DFT results

With r²SCAN, we obtain for boron sulfide(010) surface (C2) a surface energy γ of 0.23 J/m2.

With r²SCAN, we obtain for HfScY2La3BaO12(001) surface (P1) a surface energy γ of 1.17 J/m2.

With r²SCAN, we obtain for the (11-20) surface of WC-type VN (P-6m2) a surface energy γ of 3.60 J/m2.

With r²SCAN, we obtain for the (101) surface of LiVTe2 (C2/m) a surface energy γ of 0.32 J/m2.

Calculations on Mn2Li2GeO5(010) surface (Imm2) with r²SCAN yield a surface energy γ of 0.69 J/m2.

With r²SCAN, we obtain for Cs3SI(001) surface (Pnma) (remark: perhaps lowered by a distortion) a surface energy γ of 0.18 J/m2.

Calculations on Ag2CaF8(211) surface (P4/mcc) with r²SCAN (remark: may be polar) yield a surface energy γ of 0.44 J/m2.

Calculations on the (01-12) surface of VTcO3 (R3c) with r²SCAN yield a surface energy γ of 1.55 J/m2.